Computed values

Crystal & Space group & Theory & Result \\
\hline
Sr2LaNbN4 & Pmn21 & r²SCAN & formation energy per atom -1.33 eV/atom \\
SrAgBi2 & P4/nmm & r2SCAN+rVV10 & Drude plasma frequency 4.32 eV; root-mean-square Fermi velocity 6.09 ×10⁵ m/s; figure of merit ρ$_{0λ}$ 18.2 ×10⁻¹⁶ Ω m²; minimum plasma frequency 2.99 eV; ħω_p (max) 4.85 eV; ρλ product along the best axis 15.4 ×10⁻¹⁶ Ω m² \\